Calculated properties

r²SCAN+rVV10 run on bare TiSi2(001) in the C54 phase, HfCl4 adsorbed on a full inhibitor layer of trimethoxy(propyl)silane (bound by Si(nPr)(OMe)3 → SiC5H13O2* + CH3O*; 1.3 per nm²), supercell area of 1.57 nm² (remark: the slab has a lower form) finished: shortest distance from the molecule's Hf to an inhibitor's C = 2.83 Å, shortest distance from the molecule's Cl to the surface's Ti = 2.58 Å, shortest distance from the molecule's Hf to an inhibitor's O = 2.11 Å, height of the precursor's Hf above the undisturbed layer's top heavy atom = 0.7 Å